- *Al(CH₃)F → *Al(CH₃) + *F on the Al/Rh-terminated RhAl(110) facet: r2SCAN+rVV10//rev-vdW-DF2 (remark: this method puts whole depositions too far uphill) surface reaction energy ΔE, each adsorbate in its own cell 0.70 eV